Within DFT (r2SCAN), the (001) surface of Ag8Cu in P-1 (6.1 Å film) (remark: doubtful) is found to have a work function φ of 4.16 eV.
Within hybrid DFT (HSE06), the (10$\bar{1}$1) surface plane of D019 WIr$_3$ (9.7 Å film) is found to have a work function φ of 4.82 eV.
Within rVV10, an atomically thin sheet of orthorhombic Fe$_2$NiTe$_2$ in #72 (2 layers) is found to have a work function φ of 4.29 eV.
Within r2SCAN-L, the (110) surface of Ti2InGa in P4/mmm (6.1 Å film) is found to have a work function φ of 4.06 eV.
Within DFT-PBEsol, a (10$\bar{1}$0) thin film of Mg$_2$Co$_3$Ga (about 8 Å thick (on the ordered crystal's own axes), with Ru for the outermost Co) is found to have a work function φ of 3.95 eV.
The (100) surface of Pt8Ge in I4/mmm (12.4 Å film) was studied in DFT (r2SCAN), where its work function φ equals 5.10 eV.
The (0001) surface plane of rhombohedral Sc$_3$S$_2$ in #167 (5.8 Å film) was studied in DFT-PBEsol, where its work function φ equals 4.23 eV.
The (110) surface plane of monoclinic La$_3$NTeSe in #11 (7.6 Å film) was studied in DFT (LDA), where its work function φ equals 2.87 eV.
Within hybrid DFT (HSE06), a (110) thin film of Fe$_4$IrAl$_5$ (about 8 Å thick, with In for the outermost Al) (remark: doubtful) is found to have a work function φ of 4.13 eV.
The (001) surface plane of CrB-type SrGe (18.6 Å film) was studied in hybrid DFT (HSE06), where its work function φ equals 2.77 eV.
The (110) surface plane of cubic LiMgPtSb in #216 (9.1 Å film) was studied in DFT-PBEsol (remark: doubtful), where its work function φ equals 2.84 eV.
The (100) surface plane of tetragonal LaRhPdP$_2$ in #129 (6.3 Å film) was studied in DFT (r2SCAN), where its work function φ equals 3.93 eV.
Within hybrid DFT (HSE06), the (110) surface plane of tetragonal Sc$_4$PdIn$_3$ in #123 (4.6 Å film) is found to have a work function φ of 3.57 eV.
Within DFT-PBEsol, a (100) film of BaNiO2 (about 14 Å thick) is found to have a work function φ of 3.27 eV.
Within DFT-PBEsol, the (101) surface plane of tetragonal Pd$_4$Te in #114 (7.9 Å film) is found to have a work function φ of 4.48 eV.
An atomically thin sheet of orthorhombic NbTe$_3$ in #63 (2 layers) was studied in DFT (r2SCAN), where its work function φ equals 4.99 eV.
The point defect V$_{S}^{0}$ (site 2 of 4) in a sheet of Hf$_3$Ti$_2$S$_4$Se$_6$ (30-atom cell) was studied in DFT (r2SCAN), where its work function φ equals 5.02 eV.
Within SG4, the (100) surface plane of tetragonal IrCu$_3$ in #129 (4.0 Å film) is found to have a work function φ of 4.56 eV.
An atomically thin sheet of monoclinic TaSnS$_4$ in #12 (2 layers) was studied in rVV10 (remark: doubtful), where its work function φ equals 5.81 eV.
Within hybrid DFT (HSE06), the (101) surface of Y5Ir4Ni in P4/mmm (9.8 Å film) is found to have a work function φ of 3.46 eV.
Within DFT (LDA), a (110) film of YSi2 (about 8 Å thick, with Lu for the outermost Y) is found to have a work function φ of 4.14 eV.
The (100) surface of Ba3Sr2Pt in Immm (8.8 Å film) was studied in hybrid DFT (HSE06), where its work function φ equals 2.42 eV.
Within hybrid DFT (HSE06), the (010) surface plane of monoclinic TaTe$_2$Br$_2$ in #12 (12.5 Å film) is found to have a work function φ of 5.88 eV.
The (001) surface plane of monoclinic Hf$_2$Ni$_3$Cu$_4$ in #12 (12.0 Å film) was studied in r2SCAN+rVV10, where its work function φ equals 4.88 eV.